Computed values

crystal & system & functional & remark & absorption cross-section at the only O K-edge peak [Mb] \\
\hline
low-density a-InGaZnO4 model with ρ = 4.75 g·cm⁻³ & O atom (neighbours Ga at 1.83 Å (which has 4 O), Ga at 1.84 Å (4 O), Zn at 1.99 Å (4 O)), pristine, quenched model 1, 1 eV broadening, energies calibrated against the measured ZnO peak & LAK with a full core hole on r²SCAN geometries & not checked against measurements; a learned potential made the glass & 1.17 \\